Calculated properties

An O atom (bonded to 3 In; 3.96 Å from the defect) at interstitial H (charge -1; as a hydroxyl; nearest metals In at 2.3 Å, In at 2.6 Å, In at 2.7 Å, In at 2.8 Å and In at 3.0 Å) in In2O3 in the amorphous state was studied in LAK on r2SCAN geometries (remark: such values missed their lab check; a learned potential made the glass; it may ionize in a larger cell; metals trap two of the electrons, and in HSE06 such forms are almost never as stable as charge +1; includes a lasting rearrangement of the glass), where its electric quadrupole coupling constant C_Q of the O-17 nucleus equals -2.95 MHz.
Within PBE0-D3(BJ)/SMD//B3LYP-D4, the aqueous cleavage of the Si-N bond of Si(NH2)3-NH2 (a cluster model of silicon nitride) by HF with HCl (3 further explicit waters, etchant at 1 mol/L, its parts already together, associative path) (remark: this method missed its lab check; the change with temperature is unreliable; ωB97M-V's Si-N barriers are far below those from measured etch rates) is found to have a log10 of the Eyring rate constant per bond (s⁻¹) at 80 °C and 1 M preassociated etchant of 7.1.
Within PW6B95-D3(BJ)//ωB97X-D3(BJ), the gas-phase abstraction Ru(C2H5)Cp(CO)2 + CH3 → Ru(CH3CH)Cp(CO)2 + CH4 (remark: the same calculation in ωB97M-V missed its lab check on activation energies) is found to have a ΔH‡(298 K) relative to separated reactants on the doublet surface of 26.2 kJ/mol.
Within PBEsol on HSE06 geometries, the N_O defect in α-quartz SiO2 in P3221, no. 154 (charge 0, spin 1/2, about C1 symmetry, nucleus: O with 2 Si at 1.61 Å, 2.69 Å from the atom with the most spin, the higher in isotropic coupling's size of 2 such) is found to have an isotropic part of the ¹⁷O hyperfine tensor of -0.99 MHz, a uniaxial hyperfine constant b of the oxygen-17 nucleus (A∥ = a + 2b) of -8.43 MHz, a nuclear quadrupole coupling constant of ¹⁷O of -4.89 MHz and a Voronoi spin population of the atom of 0.049 electrons.
Within B2GP-PLYP-D3(BJ)//ωB97X-D3(BJ), the gas-phase dissociative electron attachment e⁻ + ZrCp(OH) → Zr(OH) + Cp⁻ (remark: not checked against measurements; spin-contaminated) is found to have a thermodynamic threshold energy at 0 K of 2.91 eV.
Cu migration by the vacancy mechanism in ZrB2 in P6/mmm (on Zr's site, paired with a vacancy of Zr) was studied in r2SCAN, where its Q_Bader(Cu), lowest-energy state equals 0.35 e, its local magnetic moment on Cu in the most stable configuration equals 0.0 μB, its relaxation volume Ω_rel of the lowest-energy state equals -5.2 Å³ and its minimum Cu-B distance in the ground state equals 2.15 Å.
the reaction CuCl* + B* → Cu* + BCl* on Cu(111) was studied in harmonic transition-state theory on rev-vdW-DF2 (remark: this method missed its lab check on barriers; the saddle is only one stage's, and another may be higher; DFT didn't follow the whole path), where its common logarithm of the rate constant of the back reaction in s⁻¹ per site, at 300 °C and unit coverages equals 4.2.
An inhibitor layer of methanethiol (bound by MeSH → CH3S* + ½ H2) on clean molybdenum (110) surface (1.54 nm² of surface per supercell) was studied in RPBE//r2SCAN+rVV10 (remark: r2SCAN+rVV10 missed its lab check on layers' densities and losses; its electronic state is in doubt), where its ΔE per molecule added, θ = 5.2 → 6.5 nm⁻² equals -0.54 eV, its ΔE per molecule added, θ = 6.5 → 7.2 nm⁻² equals 0.13 eV, its ΔE per molecule added, θ = 7.2 → 7.8 nm⁻² equals 0.23 eV and its ΔE per molecule added, θ = 7.8 → 8.5 nm⁻² equals 1.80 eV.
Within HSE06 on r2SCAN geometries, the (110) APB in GaSb in F-43m, no. 216 (ε⊥ = +3% (tension positive), energies as enthalpies at the resulting constant normal stress) (remark: not checked against measurements) is found to have a fault energy per unit area of 206 mJ/m².
the gas-phase dissociative ionization e⁻ + Sn(vinyl) → Sn + C2H3⁺ + 2 e⁻ was studied in B2GP-PLYP-D3(BJ)//ωB97X-D3(BJ) (remark: not checked against measurements; an atom's spin-orbit lowering may be too small), where its thermodynamic threshold energy at 0 K equals 11.27 eV.
Within HSE06-D3(BJ) on r2SCAN+rVV10 geometries, a heterostructure of monolayer HfS2 on polar monolayer CuInP2S6 (√3×√3 on 1×1 cells, rotated by 30°, the polar layer strained to fit, as the polar layer's dipole switches from away from HfS2 to toward it) (remark: not checked against measurements; probably too large, from the D3 term) is found to have an area-normalised change in total energy of -4.00 meV/Å².
a single gas-phase pair of neutral Cu and Rb atoms (lowest-energy electronic state found) was studied in scalar-relativistic r2SCAN, where its E(HOMO) at a distance of 2 Å equals -3.50 eV, its E(HOMO) at a distance of 2.2 Å equals -3.56 eV and its E(HOMO) at a distance of 2.4 Å equals -3.58 eV.
The reaction C4H9S* → C4H8 + S* + H* at a full inhibitor layer of butanethiol (bound by BuSH + OH* → C4H9S* + H2O; 3.3 per nm²) on a-HfO2 slab with 6.7 surface OH per nm² (1.19 nm² of surface per supercell) was studied in transition-state theory on optB88-vdW//r2SCAN+rVV10 (remark: r2SCAN+rVV10 missed its lab check on layers' densities and losses; one patch of a glass that a learned potential made; with estimated vibrations), where its decadic logarithm of the rate constant for the forward step in s⁻¹ at 250 °C equals -5.4.
a single gas-phase pair of neutral Al and Tc atoms (lowest-energy electronic solution found, head-on encounter, energy as ECM) was studied in scalar-relativistic PBE0 (remark: not checked against measurements), where its r_min at 1 eV equals 1.779 Å, its r_min at 3 eV equals 1.681 Å, its r_min at 10 eV equals 1.492 Å, its r_min at 30 eV equals 1.262 Å, its r_min at 100 eV equals 0.995 Å and its r_min at 300 eV equals 0.746 Å.
A surface Si atom (bonded to 4 Ni and Si, and to C of the adsorbate; 0.2 Å above the adsorbate-free surface's top heavy atom) beside reacted AlHMe2 (split into CH4Al (on Ni and Si) and CH3 (on Si)) on NiSi(010) (clean surface, Pnma indexing, b = shortest axis) (coverage = 0.89/nm2) was studied in r2SCAN on r2SCAN+rVV10 geometries (remark: the thin slab distorts; the surface is metastable, as it has a lower form; other products may be lower), where its initial-state Bader charge of Si (no core hole) equals 1.02 e and its Bader atomic charge q(Si) in the core-hole final state, hole charge counted equals 0.08 e.
[Hf(OH)2(H2O)6]²⁺ + HF = [HfF(OH)(H2O)5]²⁺ + 2 H2O (aqueous) was studied in ωB97M-V/SMD//B3LYP-D4 with 12 explicit outer waters (remark: not checked against measurements, and ωB97M-V/SMD's mean absolute error on binding constants is 1.8 log units), where its log Keq at 25 °C equals 9.6 and its standard Gibbs free energy change for the reaction at 25 °C equals -54.9 kJ/mol.